DFT results

At the r2SCAN meta-GGA level, LiSc4AgZn2 (C2/m) shows a density of states within about 0.4 eV of the Fermi level of 0.861 states/eV per atom. At the vdW-DF-cx level, a slab cut parallel to the (001) plane of Mg2Sc2Zr (about 11 Å thick (on the ordered crystal's own axes), with Li for the outermost Mg) shows a work function of 2.3 eV. According to LDA (VWN), the (111) surface of CrIr3 (Pm-3m) (8.7 Å film) has a density of states within about 0.2 eV of the Fermi level of 1.101 states/eV per atom, a spin polarisation near the Fermi level of 16.64 % and a largest spin moment on one atom of 1.297 μB. At the HSE06 hybrid DFT level, a neutral Y vacancy in YPd7 (Fm-3m) (32-atom cell) (remark: doubtful) shows a density of states within about 0.4 eV of the Fermi level of 0.794 states/eV per atom. At the DFT-LDA level, the (110) surface of Y5Te (P4/mmm) (10.7 Å film) (remark: doubtful: it includes the strain energy of another functional's geometry) shows a surface energy of 1.0 J/m². At the r2SCAN meta-GGA level, LaFeSn3 (I4mm) (remark: doubtful: it includes the strain energy of another functional's geometry) shows a formation energy of -0.3 eV per atom. At the HSE06 hybrid DFT level, a vanadium atom occupying a Te lattice site in double perovskite Ba2MgTeO6 (1 in 4) shows a computed widest gap near the Fermi level of 2.650 eV, a computed gap between filled and empty levels of 0.601 eV, a net spin moment of the cell of 1 μB and a largest spin moment on one atom of 0.175 μB. At the PET-MAD-S 1.6 (machine-learned potential) level, a neutral Al-on-Pd antisite in Mg3Pd4Al (I4/mmm) (32-atom cell, from the pure elements) shows a formation energy of 1.6 eV. According to DFT-LDA, Sr2MgZn (P4/mmm) has a computed band gap of 0.0 eV. At the HSE06 hybrid DFT level, a Br atom occupying an O lattice site in Ti3SiO (Cmcm) (1 in 6) shows a density of states within about 0.4 eV of the Fermi level of 0.330 states/eV per atom. At the HSE06+BSE level, Cs2O8IBr (I-4m2) shows a binding energy of the lowest direct exciton of 3.243 eV and an energy of the lowest bright exciton of 2.984 eV. At the r²SCAN+SOC level, Ta3Nb3W2C4 (P3m1) shows a density of states within about 0.4 eV of the Fermi level of 0.344 states/eV per atom. According to DFT (PBEsol), cupric molybdate (Cmcm) has a shear modulus (Hill average) of 32.29 GPa, a Young's modulus (Hill average) of 83.82 GPa, a largest spin moment on one atom of 0.625 μB, a Poisson's ratio (Hill average) of 0.298, a longitudinal speed of sound in a polycrystal of 4.795 km/s and a transverse speed of sound in a polycrystal of 2.572 km/s. According to DFT (PBEsol), Tl2ReCl2Br4 (C2/m) (remark: not the ground state; without LO-TO splitting) has a highest zone-center phonon frequency of 317 cm⁻¹. At the HSE06 hybrid DFT level, the (010) facet of HfPdSb (Pnma) (6.5 Å film) shows a computed band gap of 0.0 eV. At the r2SCAN meta-GGA level, the (010) surface of Sc2Te3 (C2/m) (12.2 Å film) shows an ionization potential of 5.2 eV. According to DFT (PBEsol), a Ni atom occupying a Ti lattice site in antiferrodistortive strontium titanium trioxide (1 in 8) has a substitution energy of 8.1 eV. At the r²SCAN+D3(BJ) level, a neutral Sb vacancy in SbN2Te2 (P-1) (35-atom cell) shows a density of states within about 0.4 eV of the Fermi level of 0.240 states/eV per atom. According to vdW-DF-C09, a neutral In self-interstitial in In2AlAsSb2 (I-4m2) (30-atom cell, from the pure elements) (remark: doubtful: it includes the strain energy of another functional's geometry) has a formation energy of 2.0 eV. According to PBEsol+D3(BJ), B8P6SbAs (Amm2) has a hole mass (harmonic mean over directions) of 0.278 m_e. At the MACE-MPA-0 (machine-learned potential) level, Cu2Ni3Pd2 (Cm) shows a formation energy of 0.0 eV per atom. According to SCAN, an In atom occupying a Nb lattice site in beta-niobium hemicarbide (1 in 18) has a density of states within about 0.4 eV of the Fermi level of 0.444 states/eV per atom. At the r2SCAN meta-GGA level, the (11-20) surface of Ti4SnN2O (P-6m2) (4.6 Å film) shows a density of states within about 0.2 eV of the Fermi level of 0.626 states/eV per atom. At the HISS level, AgBiSb2Te4 (I4/mmm) shows a computed band gap of 0.0 eV.